First-principles data

At the r2SCAN+rVV10 level, a free-standing (101) film of 6 cation layers cut from polar orthorhombic (Pmn21) HfO2 (indexed on a 3.4 × 5.1 × 3.8 Å cell, 1×2 cell, with 1 × (O²⁻ added on the positive face and O²⁻ taken off on the negative face) per 52 Å² cell) (remark: not checked against measurements; it may have no barrier to the lower form; only metastable; the k-mesh can miss a band edge) shows an electron affinity (from the bulk band edge, polarization's positive face) of 4.28 eV and an electron affinity (from the bulk band edge, polarization's negative face) of 3.72 eV.
According to one-shot HSE06 on r2SCAN+rVV10 orbitals and geometries, a Pbcn Hf$_{0.5}$Zr$_{0.5}$O$_2$ (011) slab in vacuum (12 cation layers) (indices defined for lattice constants 4.9, 5.7, 5.2 Å, hafnium and zirconium occupying alternate planes, nothing adsorbed) (remark: not checked against measurements; the k-mesh can miss a band edge) has an electron affinity (from the bulk band edge, face with the higher vacuum level) of 2.39 eV and an electron affinity (from the bulk band edge, face with the lower vacuum level) of 2.00 eV.
At the r2SCAN+rVV10 level, a vacuum-separated ZrO$_2$ (100) slab containing 6 cation planes and constructed from the non-centrosymmetric orthorhombic structure (space group Pca2_1) (polar axis ∥ c, 1 O removed and 1 NH put in instead at each surface of a 26 Å² cell) (remark: not checked against measurements; sensitive to the arrangement of H; the k-mesh can miss a band edge) shows an electron affinity (from the bulk band edge, mean of both faces) of 2.38 eV.
According to r2SCAN+rVV10, a cubic MgO (100) slab model (rock salt, Fm-3m, 6 cation layers, no substrate) (clean surface) (remark: not checked against measurements; the k-mesh can miss a band edge) has an electron affinity (from the bulk band edge, mean of both faces) of -0.29 eV.